Task: estimate the SCAN result for neutral Al_i in Al3Ga3N5P (space group P3m1) (36-atom host supercell, chemical potentials taken from the elemental phases) (remark: doubtful: it includes the strain energy of another functional's geometry).
Answer: defect formation energy 3.61 eV

Q: What does r2SCAN give for neutral Cu_Al in Al4CuPt (space group I422) (24-atom host supercell, chemical potentials taken from the elemental phases) (remark: doubtful: it includes the strain energy of another functional's geometry)?
A: The defect formation energy is 0.75 eV.

Task: estimate the PET-MAD-S 1.6 (machine-learned potential) result for neutral Si_Ge (site 2 of 2) in Si2CGe (space group P3m1) (32-atom host supercell, chemical potentials taken from the elemental phases).
Answer: defect formation energy -0.28 eV

Q: What does SCC-DFTB+LJ (tight binding) give for a neutral C vacancy (site 2 of 2) in graphite (C) (space group P63/mmc) (36-atom cell, from the pure elements) (remark: doubtful: it includes the strain energy of another functional's geometry)?
A: The defect formation energy is 8.18 eV.

Task: estimate the PET-MAD-S 1.6 (machine-learned potential) result for neutral Te_Se in a sheet of BiSbSeTe2 (35-atom host supercell, chemical potentials taken from the elemental phases).
Answer: defect formation energy 0.41 eV

Q: What does optB88-vdW give for neutral Pt_Se in Pt2SnSe6 (space group R-3) (36-atom host supercell, chemical potentials taken from the elemental phases) (remark: doubtful: it includes the strain energy of another functional's geometry)?
A: The defect formation energy is 0.78 eV.

Q: What does RPBE give for neutral V_S in SnS2 (space group Fd-3m) (24-atom supercell, S-rich conditions) (remark: doubtful: it includes the strain energy of another functional's geometry)?
A: The defect formation energy is 1.14 eV.

Q: What does rSCAN give for neutral V_O (next to 2 Ti) in tetragonal perovskite TiBaO3 (30-atom host supercell, chemical potentials taken from the elemental phases) (remark: doubtful: it includes the strain energy of another functional's geometry)?
A: The defect formation energy is 6.00 eV.

Q: What does PBE give for neutral V_Cd in ZnCdTe2 (space group P-4m2) (32-atom host supercell, chemical potentials taken from the elemental phases) (remark: doubtful: it includes the strain energy of another functional's geometry)?
A: The defect formation energy is 1.70 eV.

Task: estimate the PBE result for neutral Nb_Zr (site 2 of 2) in NbZr3C4 (space group R-3m) (32-atom host supercell, chemical potentials taken from the elemental phases).
Answer: defect formation energy 0.47 eV

Q: What does revPBE give for neutral C_i in TaTi3Si8 (space group Cm) (24-atom host supercell, chemical potentials taken from the elemental phases)?
A: The defect formation energy is 2.31 eV.

Task: estimate the PBE result for a neutral Se vacancy in a sheet of WSSe (36-atom cell, from the pure elements) (remark: doubtful: it includes the strain energy of another functional's geometry).
Answer: defect formation energy 2.39 eV

Q: What does PBE give for neutral C_i in TaScC2 (space group R-3m) (28-atom host supercell, chemical potentials taken from the elemental phases)?
A: The defect formation energy is 3.48 eV.

Q: What does PBEsol give for neutral O_i in xenotime-type LuPO4 (36-atom host supercell, chemical potentials taken from the elemental phases)?
A: The defect formation energy is 2.33 eV.

Task: estimate the PBEsol result for neutral V_Ge (4-fold site) in RhLaGe3 (space group Fmm2) (+1.2% biaxial epitaxial strain on (110) (ordered-phase indexing), 25-atom simulation cell, elemental phases as reference).
Answer: defect formation energy 2.23 eV

Task: estimate the MACE-MPA-0+D3(BJ) (machine-learned potential) result for neutral V_Zn (site 3 of 3) in Zn3Cd2S5 (space group Cm) (30-atom host supercell, chemical potentials taken from the elemental phases).
Answer: defect formation energy 3.51 eV

Q: What does PBEsol give for neutral V_Mn in MnSe2 (space group Pa-3) (24-atom supercell, Se-rich conditions) (remark: not the ground state)?
A: The defect formation energy is 0.04 eV.

Task: estimate the PBEsol result for neutral Se_Pb (next to 5 S and 1 Se) in Sn4Pb2S3Se3 (space group Pm) (24-atom host supercell, chemical potentials taken from the elemental phases).
Answer: defect formation energy 2.06 eV

Task: estimate the PBEsol+D3(BJ) result for neutral Mg_Zn in ZnMgO2 (space group R-3m) (64-atom host supercell, chemical potentials taken from the elemental phases) (remark: doubtful: it includes the strain energy of another functional's geometry).
Answer: defect formation energy -3.05 eV

Q: What does PBE give for neutral Cd_Te (site 2 of 2) in Cd2SeTe (space group R3m) (32-atom host supercell, chemical potentials taken from the elemental phases)?
A: The defect formation energy is 2.54 eV.

Task: estimate the PET-OMat-S (machine-learned potential) result for a neutral N vacancy (site 8 of 8) in GeSi5N8 (space group Pm) (28-atom cell, from the pure elements).
Answer: defect formation energy 4.99 eV

Task: estimate the PBEsol result for neutral V_Sb in MnRbSb (space group P4/nmm) (-1.5% biaxial epitaxial strain on (001) (ordered-phase indexing), 24-atom simulation cell, elemental phases as reference).
Answer: defect formation energy 3.30 eV

Q: What does vdW-DF2 give for neutral Cu_i in α-Sn (space group Fd-3m) (32-atom host supercell, chemical potentials taken from the elemental phases) (remark: doubtful)?
A: The defect formation energy is 1.27 eV.

Task: estimate the PET-MAD-S 1.6 (machine-learned potential) result for neutral V_Ge (site 2 of 3) in Ge3Bi2Te6 (space group Cm) (33-atom host supercell, chemical potentials taken from the elemental phases) (remark: doubtful: it includes the strain energy of another functional's geometry).
Answer: defect formation energy 0.76 eV